First-principles data

crystal & system & functional & ¹⁷O C_Q [MHz] & site spin magnetisation (Voronoi-cell integration) [electrons] \\
\hline
alpha-Al₂O₃ & Ca-on-Al substitution, charge 0, spin 1/2, about C1 symmetry, nucleus: O with 4 Al at 1.84 to 1.98 Å, 4.92 Å from the atom with the most spin & r2SCAN on HSE06 geometries & 2.02 & 0.026 \\
m-HfO₂ & complex of a La-on-Hf substitution and the Li interstitial, charge +2, spin 1, about C1 symmetry, nucleus: O with 1 Li at 2.03 Å, 2 Hf at 2.08 to 2.30 Å, 1 O at 2.22 Å and 1 La at 2.38 Å, with the most spin & r2SCAN on HSE06 geometries & -7.94 & 0.495 \\